Computed values

compound & case & method & remark & ⁷¹Ga quadrupole coupling constant (C_Q) [MHz] & EFG asymmetry parameter η \\
\hline
am-InGaZnO4 & Ga atom (bonded to 5 O; to 6 O without the defect; 3.74 Å from the defect) at interstitial H (charge -1; as H on metal; nearest metals Zn at 1.7 Å, Zn at 1.8 Å, In at 2.2 Å, Zn at 2.5 Å and In at 3.2 Å) & DFT-r2SCAN & such values missed their lab check; a learned potential made the glass; usually not the lowest form at this charge & 15.7 & 0.58 \\